Formula; Symmetry; System; Theory; Remark; Result
Y2SiP; Cmcm; -; r2SCAN+rVV10; -; bulk modulus 90 GPa
Ti3Ta2C4; C2/m; spin-orbit: if heavy; the Boltzmann equation for a metal (r2SCAN, scaled by Ziman's formula, with PBEsol's spin-orbit correction); -; ρ_ph(77 K) from Ziman's resistivity formula 2.58 μΩ cm
AgInSnSe₄; I4̄; -; r2SCAN+rVV10; -; average volume per atom 28 Å^3/atom
BaY₂F₈; C2/m; -; DFT-r2SCAN; -; bulk modulus 89 GPa
Cd6SnO8; Fm-3m; (110) surface; DFT-r2SCAN; -; surface energy σ 1.4 J m-2
AgCuAl₂S₄; I4̄2m; -; r2SCAN+rVV10; -; "ρ 3.77 g/cm^3; energy above the lowest-energy combination of other phases 38 meV/atom; atomization energy per atom 4.28 eV atom⁻¹"
Gd3Co3Ga; Cmcm; -; r2SCAN+DMFT at 600 K with a fixed double counting, paramagnetic, with an assumed rate for phonons; with mostly assumed scattering; "ρ(T = 600 K) calculated within DMFT 91 μΩ cm; DFT+DMFT thermopower S(600 K) -28.7 μV K⁻¹"
AgZnGaS3; Cm; -; Boltzmann equation in r2SCAN; -; "fraction of the phonon thermal conductivity carried by interband tunneling at 300 K (r2SCAN BTE) 2.78 %; max-to-min anisotropy ratio of the phonon thermal conductivity at 300 K from r²SCAN BTE calculations 1.44; κ_lat along the lowest-conductivity axis (T = 300 K, BTE, r²SCAN) 2.58 W/(m·K); r2SCAN Boltzmann-equation mean phonon linewidth relative to frequency at 300 K 2.76 %; κ_l,avg (300 K, phonon BTE, r2SCAN) 3.15 W/(m·K)"
Cu₅ZnP; P4/mmm; -; G0W0 from r2SCAN; -; "hot-electron lifetime at 2 eV (G0W0) 10.6 fs; G0W0 electron inelastic mean free path at 2 eV 9.5 nm; G0W0 electron inelastic mean free path at 5 eV 3.2 nm; hot-hole lifetime at 2 eV (G0W0) 12.3 fs; G0W0 hole inelastic mean free path at 2 eV 2.8 nm"
α-AgGaO₂; R3̄m; (011̄2) face; DFT-r2SCAN; -; surface energy σ 0.8 J m-2
CaRu2C2; Fddd; -; DFT-r2SCAN; -; net magnetic moment μ 0.0 μB per atom
wurtz-stannite Li₂CdSnS₄; -; -; DFT-HSE06; -; net magnetic moment μ 0.0 μB per atom
CsNa₂BN₂; I4/mmm; -; DFT-HSE06; -; average volume per atom 17 Å^3/atom
Ti₃ZnO; P4/mbm; (201) face; DFT-PBEsol; -; vacuum work function 4.3 eV
Ga₄SiSb₂Te; I4̄2m; -; r2SCAN's bands fitted to HSE06's (with spin-orbit coupling); -; bandgap of the input band structure (HSE06 with SOC) 0.89 eV
NbSe₅; Cmcm; -; vdW-DF3-opt2; -; ΔE_f -0.4 eV atom⁻¹